Simulation summary

[DFT-PBEsol] Lu3Si5N9O (Pbcm): effective mass of electrons = 0.58 mₑ